DFT results

compound; symmetry; system; functional; remark; result
tantalum titanium carbide TaTi4C5; I4/m, #87; neutral carbon-site vacancy (next to 2 Ta and 4 Ti), supercell of 30 atoms; r2SCAN+rVV10; -; density of states N(E) averaged over approximately E_F ± 0.4 eV 0.209 states/eV per atom
strontium palladium silicide SrPd3Si; P4/nmm, #129; neutral palladium-site vacancy (9-fold site), 40-site supercell, all Δμ = 0 relative to the elemental phases; HSE06; doubtful: it includes the strain energy of another functional's geometry; formation enthalpy 1.50 eV
antiferroelectric PbZrO3; -; -; GW (G0W0@r2SCAN); -; "theoretical largest gap near E_F 3.728 eV; theoretical HOMO-LUMO gap 3.728 eV"
Ca-Cu-Zn compound CaCu4Zn2; I4/mmm, #139; (101) surface, 7.8 Å thin film; SOGGA; -; density of states N(E) averaged over approximately E_F ± 0.2 eV 0.435 states/eV per atom
Ti3InN; Pm-3m; Ge substituting for In, 25% Ge; PBEsol+DMFT; -; "maximum dynamically screened moment of a d shell in the paramagnetic state 0.203 μB; largest instantaneous d-electron local moment 1.618 μB"
silver gold selenide Ag3AuSe2; R32, #155; substitutional cadmium on the silver site, on 1 of 12 sublattice sites; r²SCAN; -; theoretical HOMO-LUMO gap 0.000 eV
Co-Pd compound Co2Pd; P-62m, #189; -; HSE06; doubtful: the cells may be in different spin or electronic states, so their differences needn't come from the stated change; "density of states N(E) averaged over approximately E_F ± 0.2 eV 0.356 states/eV per atom; spin polarisation near the Fermi level -39.14 %; largest atomic spin magnetic moment 2.181 μB"
Hf6GeAs2; P31m, #157; -; HSE06; -; density of states N(E) averaged over approximately E_F ± 0.4 eV 0.293 states/eV per atom
Ca-Pt-Ga-Sn compound Ca2Pt2GaSn3; Cm, #8; (010) surface, 8.7 Å thin film; PBEsol; -; density of states N(E) averaged over approximately E_F ± 0.2 eV 0.400 states/eV per atom
Ag3TeSe3F; R3m, #160; -; HSE06; -; median of the optical transition energies 5.589 eV
Mg-Sc-Pd compound MgSc3Pd2; -; (110) thin film, about 12 Å thick, with cadmium in place of the outermost magnesium; HSE06; -; density of states N(E) averaged over approximately E_F ± 0.2 eV 0.582 states/eV per atom
ordered GaSe0.625S0.375; P3m1, #156; substitutional silicon on the gallium site (site 3 of 8), with 12.5% silicon; rev-vdW-DF2; doubtful; theoretical largest gap near E_F 0.214 eV
HfS2Cl2; -; 2D sheet; HSE03; -; ionization energy 6.64 eV
BSe; Fmm2, #42; 2D sheet, 3-layer stack; revTPSS; doubtful; m_e* 0.30 m_0
SnGeBi4Se8; Cm, #8; 2D sheet, layer count 1; LDA; -; formation enthalpy -0.25 eV/atom
Ta-V-Ni compound Ta2V3Ni; R-3m, #166; neutral tantalum-site vacancy, supercell of 24 atoms; r²SCAN; -; density of states N(E) averaged over approximately E_F ± 0.4 eV 1.051 states/eV per atom
La2In; Pnma; (001) surface, 19.5 Å film; r²SCAN; doubtful: it includes the strain energy of another functional's geometry; γ_surf 0.92 J/m^2
(100) CaNiCN surface; P4/nmm, #129; 6.8 Å thin film; HSE06; doubtful: it includes the strain energy of another functional's geometry; γ_surf 1.37 J/m^2
(100) Cs2RhF4Cl2 surface; I4/mmm, #139; 13.8 Å thin film; HSE06; -; electron affinity χ 5.50 eV
Fe-Co-Pd compound FeCo3Pd2; P-3m1, #164; -; PBEsol+DMFT; -; theoretical VBM–CBM gap 0.00 eV
GeS; P3m1, #156; 2D sheet, 3-layer stack; HSE06+BSE; -; binding energy E_b of the lowest-energy direct exciton 0.350 eV
Ba4N2HBr; R-3m; neutral Ba vacancy (6-fold site), 32-atom cell; GW (G0W0@r2SCAN); doubtful; "theoretical largest gap near E_F 1.083 eV; theoretical HOMO-LUMO gap 1.083 eV"
Ti-Rh-Ni compound TiRh2Ni; P4/mmm, #123; -; BEEF-vdW; -; density of states N(E) averaged over approximately E_F ± 0.4 eV 0.952 states/eV per atom
fergusonite LaNbO4; C2/c; As substituting for Nb, 1 in 4; HSE06; doubtful: two programs disagree under PBEsol; ΔE_sub 4.77 eV
Nb-Rh-Pt compound NbRh2Pt; P4/mmm, #123; substitutional vanadium on the niobium site, on 1 of 8 sublattice sites; PBEsol; -; density of states N(E) averaged over approximately E_F ± 0.4 eV 0.652 states/eV per atom
ordered LiBr0.5I0.5; I-42d, #122; -; LDA; -; lowest ω_opt(Γ) (< 0 if imaginary) 43.76 1/cm
AlB2-type TaB2; P6/mmm, #191; substitutional hafnium on the tantalum site, on 1 of 8 sublattice sites; HSE06; doubtful: it includes the strain energy of another functional's geometry; ΔE_sub -1.10 eV
In3GaS3Se3; R3; neutral Ga vacancy, 40-atom cell, from the pure elements; r²SCAN; -; formation enthalpy 4.03 eV
MgYNi2Ga2; P-3m1; -; PBEsol; -; V/N 16.2 Å^3/atom
CaCdC4N4S4; C2, #5; -; LDA; doubtful: it includes the strain energy of another functional's geometry; formation enthalpy -0.18 eV/atom
titanium vanadium oxide Ti2VO6; P42/mnm, #136; neutral titanium-on-vanadium antisite defect, 36-site supercell, all Δμ = 0 relative to the elemental phases; vdW-DF2; doubtful: it includes the strain energy of another functional's geometry; formation enthalpy -1.99 eV
Mg2LaZn4; I4/mmm; neutral La interstitial, 28-atom cell; r²SCAN; -; density of states N(E) averaged over approximately E_F ± 0.4 eV 0.441 states/eV per atom